DFT results

YSc$_4$In$_3$N$_8$ in #12, carbon-for-nitrogen substitution (next to 2 In, 2 Sc and 2 Y), 1 out of 16
functional: DFT-r2SCAN
remark: doubtful: the moment doesn't fit the electron count, so bands are partly filled on this k-mesh
total magnetic moment per cell: 0.887 μ_B
maximum spin magnetic moment on a single atom: 0.375 μ_B

ZnN$_6$ in #5, fluorine-for-nitrogen substitution (site 4 of 8), doped with 2.78% fluorine
functional: AM05
total magnetic moment per cell: 2 μ_B
maximum spin magnetic moment on a single atom: 0.926 μ_B

K$_3$CuC$_4$N$_4$ in #161, boron-for-carbon substitution (2-fold site), 1 out of 8
functional: r²SCAN+D3(BJ)
total magnetic moment per cell: 1 μ_B
maximum spin magnetic moment on a single atom: 0.193 μ_B

thortveitite-type Lu$_2$Si$_2$O$_7$, lithium-for-silicon substitution, 1 out of 6
functional: DFT-PBEsol
total magnetic moment per cell: 3 μ_B
maximum spin magnetic moment on a single atom: 0.514 μ_B

CaMg6ZnO8 in P4/mmm, neutral Mg vacancy (site 3 of 3), 32-atom cell
functional: DFT-PBEsol
remark: doubtful: the moment doesn't fit the electron count, so bands are partly filled on this k-mesh
total magnetic moment per cell: 1.778 μ_B
maximum spin magnetic moment on a single atom: 0.160 μ_B

NaY2AgSe4 in P2/m, neutral Ag-on-Se antisite (next to 1 Ag, 2 Na and 3 Y), 32-atom cell
functional: DD-r²SCANH
remark: doubtful
total magnetic moment per cell: 0.000 μ_B
maximum spin magnetic moment on a single atom: 0.000 μ_B

CdZnIn$_4$O$_8$ in #160, neutral zinc vacancy, simulation box of 56 atoms
functional: r²SCAN+D4
total magnetic moment per cell: 2 μ_B
maximum spin magnetic moment on a single atom: 0.141 μ_B

Mg$_2$V$_2$O$_7$ in #15, neutral vanadium vacancy, simulation box of 44 atoms
functional: r²SCAN+D3(BJ)-ATM
total magnetic moment per cell: 1 μ_B
maximum spin magnetic moment on a single atom: 0.349 μ_B

perovskite ZnGeO$_3$ in #62, silver-for-germanium substitution, 1 out of 8
functional: TASK
total magnetic moment per cell: 0.999 μ_B
maximum spin magnetic moment on a single atom: 0.304 μ_B

kyanite (Al$_2$SiO$_5$), bismuth-for-silicon substitution (site 1 of 2), 1 out of 4
functional: rSCAN
total magnetic moment per cell: 1 μ_B
maximum spin magnetic moment on a single atom: 0.236 μ_B

ScGe$_2$TaO$_8$ in #82, tungsten-for-tantalum substitution, 1 out of 4
functional: DFT-r2SCAN
total magnetic moment per cell: 1 μ_B
maximum spin magnetic moment on a single atom: 0.596 μ_B

Cs$_2$CaMnF$_6$ in #225, neutral cesium vacancy, simulation box of 30 atoms
functional: DFT-r2SCAN
total magnetic moment per cell: 14 μ_B
maximum spin magnetic moment on a single atom: 4.402 μ_B